Calculated properties

Calculations on an additional tin atom in the amorphous Si3N4 matrix (charge 0, mean over cells' lowest sites) with r2SCAN meta-GGA (remark: this method missed its lab check; a learned potential made the glass; the guest binds to a flaw of the glass in some cells) yield a distance from Sn to its nearest atom of 2.24 Å.

With rev-vdW-DF2, we obtain for the reaction Mo(CH2CHCH2)Cp(CO)2* → Mo(cyclo[CCHCHCHCH])(CH2CHCH2)(CO)2* + H* on Mo(110) precovered with 4.6 H per nm² (1.75 nm² cell) (remark: this method missed its lab check on clean surfaces' barriers; a bond is so stretched that an adsorbate may be little more than its pieces; an adsorbed state may be short-lived; the barrier may be far too high, as the path may not begin at the reactant's lowest pose) an activation barrier from the adsorbed reactant of 1.06 eV.